First-principles data

GGA-PBEsol run on CoCuTi [Imma, #74] finished: density of states within about 0.2 eV of the Fermi energy = 1.020 states/eV per atom
GGA-PBEsol run on CCr4N3 [Pmmm, #47] finished: formation energy = -0.37 eV atom⁻¹
GGA-PBEsol run on GeMgSb2 [Pna2_1, #33], -1% biaxial strain in the (001) plane (remark: doubtful: the gap is so narrow that the bands may be inverted) finished: CBM effective mass = 0.34 mₑ
r²SCAN run on Al5CuSe8 [F-43m, #216] finished: calculated Eg = 1.12 eV
GGA-PBE run on SrNdZnTaO6 [F-43m] (remark: not the ground state) finished: magnetic moment per atom = 0.30 Bohr magnetons per atom
PBE+D3(BJ) run on BiBr4Li [C2/m, #12] finished: formation energy = -1.22 eV atom⁻¹
GGA-PBE run on LiNbO2 [P6_3/mmc, #194] finished: orientationally averaged effective hole mass (harmonic average) = 0.665 mₑ
GGA-PBE run on MoN2O2Pr2 [P-6m2, #187], at 2.5 GPa finished: magnetic moment per atom = 0.68 Bohr magnetons per atom
GGA-PBEsol run on L10 NiFe [P4/mmm] finished: mass density = 8.759 g cm⁻³, mean nearest-neighbour (NN) spacing = 2.476 Å, lattice constant a = 2.476 Å, unit-cell parameter c = 3.542 Å, min. NN distance for Ni = 2.476 Å; vs experiment: a = 2.533, c = 3.582 Å (tetrataenite, X-ray diffraction); NiFe (tetrataenite, P4/mmm): density = 8.28 g/cm³
r2SCAN+D3(BJ)-ATM run on HgZnSSe [R3m] (remark: doubtful: it includes the strain energy of another functional's geometry) finished: formation energy = -0.55 eV atom⁻¹
GGA-PBE run on PtNiGeSi [Pmn21] finished: density of states within about 0.2 eV of the Fermi energy = 0.313 states/eV per atom
SevenNet-0 (machine-learned potential) run on CoFeNi2 [F-43m, #216] finished: cell volume per atom = 11.0 Å³/atom
GGA-PBE run on AlO6SbSr2 [Fm-3m, #225], at 20 GPa finished: CBM effective mass = 0.35 mₑ
vdW-DF-cx run on ReSSe [P-3m1, #164] finished: single-crystal elastic constant C33 = 70.71 GPa, single-crystal elastic constant C44 = 16.34 GPa, ν_VRH = 0.272
SevenNet-0+D3(BJ) (machine-learned potential) run on LaNaO6Ti2 [Amm2, #38], -2.4% biaxial strain in the (010) plane finished: strain energy per atom = 14.17 meV atom⁻¹, ⟨σ∥⟩ (tension positive) = -8.411 GPa
Stillinger-Weber (force field) run on Hg3STe2 [P3m1], -0.75% uniaxial strain along [0001] (remark: without LO-TO splitting) finished: top zone-centre optical mode = 321 cm-1